Pb4SnS2Te3 (space group Cm, monoclinic) was studied in PBEsol (remark: without LO-TO splitting), where its top zone-centre optical mode equals 209 cm^-1.
ordered Si0.5Sn0.5 (space group P63mc, hexagonal) (-2% biaxial strain in the (0001) plane) was studied in GFN1-xTB (tight binding), where its lowest Γ-point phonon frequency excluding acoustic modes (imaginary reported as negative) equals 21.64 cm^-1.
ordered Cd0.75Zn0.25Se (space group Amm2, orthorhombic) was studied in HSE06, where its calculated band gap Eg equals 1.55 eV.
Within PET-OMAD-S (machine-learned potential), Al4YSr (space group F-43m, cubic) (-1% biaxial strain in the (110) plane) is found to have a volume per atom of 20.9 Å³ per atom.
CsIrSe2 (space group R-3m) was studied in r2SCAN, where its D_calc equals 7.861 g/cm^3, its ⟨dNN⟩ equals 2.784 Å, its a equals 3.927 Å, its length of lattice vector c equals 22.92 Å and its avg. NN distance at the Se site (3 neighbors) equals 2.547 Å.
GaSiO3 (space group P-31m, trigonal) (+1.5% shear strain between [0001] and [11-20]) was studied in DSH, where its calculated direct gap Eg,dir equals 6.993 eV.
plumbic chloride (space group I-42m, tetragonal) (at 1.5 GPa) was studied in r2SCAN+D3(BJ) (remark: without LO-TO splitting), where its top zone-centre optical mode equals 340 cm^-1.
In2Ga4SbP5 (space group Cm) was studied in LAK (remark: doubtful: it includes the strain energy of another functional's geometry), where its E_mix (ref. InGa2P3 and InGa2Sb3, both Cmc21) equals 58.93 meV atom⁻¹.
Within HSE12s, SnCuNb2 (space group P4/mmm, tetragonal) is found to have a lowest Γ-point phonon frequency excluding acoustic modes (imaginary reported as negative) of 135.4 cm^-1.
TiHf3Se5Te3 (space group P3m1, trigonal) (at 4 GPa) was studied in r2SCAN+rVV10, where its lowest Γ-point phonon frequency excluding acoustic modes (imaginary reported as negative) equals 22.04 cm^-1.
HfBaP2O8 (space group P-3m1, trigonal) was studied in SevenNet-0+D3(BJ) (machine-learned potential), where its formation energy per atom equals -2.96 eV/atom.
Within HSE06, GaTa4SiN2 (space group P-6m2, hexagonal) (on the lattice of V4GaSiN2) is found to have a calculated band gap Eg of 0.00 eV.